Compound & System & Method & Remark & Result \\
\hline
α-cristobalite SiO2(101) with 4.9 single silanols per nm² & reaction O-GeH3* + NH3 → O-GeH2(NH2)* + H2 (co-reactant's ligand exchange; following O-H* + Ge2H6 → O-GeH3* + GeH4; the grafted Ge is bonded to one O of the surface; GeH3 = germyl), 1.63 nm² cell & transition-state theory on HSE06-D3(BJ)//r2SCAN+rVV10 & r2SCAN+rVV10 missed its lab check on barriers & log10 of the barrier-crossing rate in s⁻¹ per vacant site from the gas phase at 100 °C and 1 Torr -13.9; log10 of the barrier-crossing rate in s⁻¹ per vacant site from the gas phase at 200 °C and 1 Torr -10.9; log10 of the barrier-crossing rate in s⁻¹ per vacant site from the gas phase at 300 °C and 1 Torr -8.9; log10 of the barrier-crossing rate in s⁻¹ per vacant site from the gas phase at 400 °C and 1 Torr -7.5; decadic logarithm of the unimolecular rate constant (s⁻¹) for reaction of the adsorbed complex at 100 °C -12.8; decadic logarithm of the unimolecular rate constant (s⁻¹) for reaction of the adsorbed complex at 200 °C -7.9 \\
the transition state of the gas-phase ligand exchange SiF4 + TiCl4 → SiClF3 + TiCl3F & singlet path & ωB97X-D3(BJ) & - & incipient Ti–F bond distance 2.07 Å; Mayer bond order of the developing titanium–fluorine bond 0.33 \\